{"compound": "HfO₂(-111) (monoclinic, hydroxylated, 2.3 terminal OH nm⁻² + 2.3 bridging OH nm⁻²)", "system": "C atom (in C9H21HfO3; bonded to H, O and 2 C; one of 3 alike) of the adsorbed product of the step O-H* + Hf(OiPr)4 → O-Hf(OiPr)3* + iPrOH, adsorbed at an areal density of 0.76/nm²", "method": "r2SCAN on r2SCAN+rVV10 geometries", "remark": "the product may have lower forms", "Bader charge of C (ground state) [e]": 0.59, "Bader charge of C (with the core hole, counting its charge) [e]": -0.52, "adsorbate's gain of Bader electrons with the core hole (which overstates the charge transfer)": 0.16, "range of the initial-state C 1s shifts over the like atoms (highest less lowest) [eV]": 0.19}
{"compound": "*Hf(NH)Br₂ → *Hf(NH)Br + *Br on the Hf/N-terminated HfN(100) facet", "method": "optB88-vdW//rev-vdW-DF2", "remark": "the same calculation in rev-vdW-DF2 missed its lab check; the program warned about an electronic state", "activation barrier from the adsorbed reactant [eV]": 0.34}
{"compound": "clean Cu(111)", "system": "reaction HfCp(NMe2)3 → C11H22HfN3* + H* (by C-H scission; HfCp(NMe2)3 = (cyclopentadienyl)tris(dimethylamido)hafnium) at a full inhibitor layer of 2,2,6,6-tetramethyl-3,5-heptanedione (enol) (bound by Hthd → C11H19O2* + ½ H2; 1.3 per nm²), less one molecule per cell,, simulation cell cross-section 1.48 nm²", "method": "r2SCAN+rVV10", "remark": "the inhibitors move aside, over an unknown barrier", "reacting C-H distance at the transition state [Å]": 1.84, "reacting H-Cu distance at the transition state [Å]": 1.75, "reacting C-Cu distance at the transition state [Å]": 3.03}
{"compound": "gaseous Si(CH3)3(OCH(CH2N(CH3)2)(CH3))", "system": "10 Pa partial pressure, N₂ buffer gas at 100 Pa", "method": "unimolecular rate theory on PBE0-D3(BJ)", "remark": "the same calculation in ωB97M-V missed its lab check on main-group rates; faster routes may be missing", "log10 of an upper bound on the total one-step unimolecular decomposition rate in s⁻¹ (100 °C)": -20.7, "log10 of an upper bound on the total one-step unimolecular decomposition rate in s⁻¹ (200 °C)": -11.7, "log10 of an upper bound on the total one-step unimolecular decomposition rate in s⁻¹ (300 °C)": -5.9, "log10 of an upper bound on the total one-step unimolecular decomposition rate in s⁻¹ (400 °C)": -1.7, "temperature at which an upper bound on the total one-step unimolecular decomposition rate reaches 0.01 s⁻¹ [°C]": 390}